DFT results

1. GdScS2I2 in Pmm2, orthorhombic: r2SCAN+rVV10 mean Gd spin moment together with the spin it induces in its surroundings 7 μ_B
2. Ba3Rh3In in Cmcm: r2SCAN B0 48 GPa
3. ScHfFeNi in P4mm, tetragonal: r2SCAN Ni 3d orbital occupancy per atom 8.8, nickel 3d band centre (filled states only, Fermi level at zero) -2.27 eV
4. Mg2FeNbO6 in R3, rhombohedral: r2SCAN+U CBM effective mass 21.00 m0
5. Y3Co7Ni2 in R-3m, rhombohedral: r2SCAN avg. Bader vol. (Y) 14.3 Å^3, avg. Bader vol. (Co) 14.8 Å^3, avg. Bader vol. (Ni) 13.6 Å^3
6. Ti3VN4 in Cmmm, orthorhombic: r2SCAN + spin-orbit coupling orbital moment μL of V for spins parallel to the a axis -0.019 μ_B, V orbital moment for magnetization along the b axis -0.021 μ_B
7. MgCoAl4 in Pmma, orthorhombic: r2SCAN second-order elastic constant C44 57.7 GPa, second-order elastic constant C55 61.0 GPa, second-order elastic constant C66 78.4 GPa
8. PrIrIn5 in P4/mmm, tetragonal: r2SCAN real relative permittivity (n² − k²) at 633 nm 1.8, imaginary relative permittivity (2nk) at 633 nm 23
9. RhIr2Zn8 in Immm, orthorhombic: r2SCAN density of electronic states at εF 0.28 per eV per atom
10. Ce5CuSn3 in P63/mcm, hexagonal: r2SCAN Sn 5s orbital occupancy per atom 1.3, tin 5s band centre (filled states only, Fermi level at zero) -6.91 eV, Sn 5p orbital occupancy per atom 2.9, tin 5p band centre (filled states only, Fermi level at zero) -1.53 eV
11. La2NiPdZn4 in Amm2, orthorhombic: r2SCAN volume-normalized absorption cross section of a small nanosphere in water (400–700 nm) 15 μm²/μm³, volume-normalized absorption cross section of a small nanosphere in water (700–1350 nm) 6.0 μm²/μm³
12. HfZrNiRh in F-43m: r2SCAN formation enthalpy -0.58 eV per atom
13. ScCo5P3 in Pnma, orthorhombic: r2SCAN second-order elastic constant C44 113 GPa, second-order elastic constant C55 124 GPa, second-order elastic constant C66 138 GPa
14. CsIn(SO4)2 in P-3: r2SCAN E_hull 0.0 meV per atom, E_coh per atom 4.42 eV per atom, D_calc 3.78 g/cm³
15. Y2Au4ZnGa3 in P-4m2, tetragonal: r2SCAN shortest Au–Ga bond length 2.45 Å, shortest Au–Zn bond length 2.57 Å, shortest Y–Au bond length 3.27 Å
16. LiNi2P3O10 in P21/m: r2SCAN+U Ni 3d orbital occupancy per atom 8.2, occupied Ni 3d band centre relative to the VBM -2.30 eV, P 3p orbital occupancy per atom 1.1, occupied P 3p band centre relative to the VBM -5.95 eV, O 2p orbital occupancy per atom 5.1, occupied O 2p band centre relative to the VBM -3.45 eV
17. Ti2CoIr2AuAl2 in P-4m2: r2SCAN avg. Bader vol. (Ti) 9.1 Å^3, avg. Bader vol. (Co) 14.6 Å^3, avg. Bader vol. (Ir) 25.1 Å^3, avg. Bader vol. (Au) 20.9 Å^3, avg. Bader vol. (Al) 5.9 Å^3
18. C10H7ClO in Pna21, orthorhombic: r2SCAN+rVV10 average Bader charge of C 0.05 e, average Bader charge of H 0.15 e, average Bader charge of O -1.22 e, average Bader charge of Cl -0.27 e
19. Yb2MnS4 in Fd-3m, cubic: r2SCAN interband part of Im ε(ω) at a photon energy of 3 eV 1.0, interband part of Im ε(ω) at a photon energy of 5 eV 5.2
20. Ti5RuIr4 in P4/mmm, tetragonal: r2SCAN (remark: elastically unstable) D_calc 12.4 g/cm³
21. LaYBi2 in R-3m: r2SCAN+rVV10 electric field gradient (EFG) Vzz at lanthanum nuclei 0.61 ×10²¹ V/m², (Vxx − Vyy)/Vzz at the La site 0.00, magnitude of CQ(La) 3.03 MHz, highest pure quadrupole resonance frequency of lanthanum 0.649 MHz, electric field gradient (EFG) Vzz at yttrium nuclei -0.20 ×10²¹ V/m², (Vxx − Vyy)/Vzz at the Y site 0.00
22. Zr10C9 in C2/c, monoclinic: r2SCAN partial DOS of Zr 4d states at EF per eV and Zr atom 0.31, partial DOS of C 2p states at EF per eV and C atom 0.11
23. CoNpI6 in C2/m, monoclinic: r2SCAN+U+rVV10 mh* (∥ b) 2.7 m0, hole effective mass at 3 degrees from the direction perpendicular to the bc plane 3.0 m0, hole effective mass at 3° from the c axis 23 m0
24. Cr2SiB2 in Cmmm, orthorhombic: r2SCAN ħω_p 3.06 eV, Fermi velocity vF (rms) 3.30 ×10⁵ m/s, ρ0 × λ 18.7 ×10⁻¹⁶ Ω m², lowest Drude plasma frequency 2.35 eV, largest principal plasma frequency 3.96 eV, ρ × λ (best axis) 11.8 ×10⁻¹⁶ Ω m²
25. tetragonal perovskite CsPbIBr2 in P4/mbm, tetragonal: r2SCAN+rVV10 shortest Pb–Br bond length 2.98 Å, shortest Pb–I bond length 3.18 Å, shortest Cs–Br bond length 3.76 Å
26. SrLa2Au6 in P6/mmm, hexagonal: r2SCAN partial DOS of Sr 4d states at EF per eV and Sr atom 0.50, partial DOS of La 5d states at EF per eV and La atom 1.12, partial DOS of La 4f states at EF per eV and La atom 0.15, partial DOS of Au 5d states at EF per eV and Au atom 0.056
27. CaIrZn3 in P4/nmm, 193Ir Mössbauer spectrum: r2SCAN iridium isomer shift referenced to metallic iridium 0.55 mm/s
28. VCrCo6 in P-6m2, hexagonal: r2SCAN on-site magnetic moment m_V -1.33 μ_B, on-site magnetic moment m_Cr -2.57 μ_B
29. Rb2U2SnSe6 in C2/m, monoclinic: r2SCAN+rVV10 net magnetic moment μ 0.36 Bohr magnetons per atom
30. Ba2IrPtIn4 in Amm2, orthorhombic: r2SCAN formation enthalpy -0.64 eV per atom
31. Ca2Pt2Ga3Sn in Cm, monoclinic: r2SCAN volume-normalized absorption cross section of a small nanosphere in water (400–700 nm) 18 μm²/μm³, volume-normalized absorption cross section of a small nanosphere in water (700–1350 nm) 6.2 μm²/μm³
32. Na2PbUCl8 in P2/m, monoclinic: r2SCAN+U net magnetic moment μ 0.17 Bohr magnetons per atom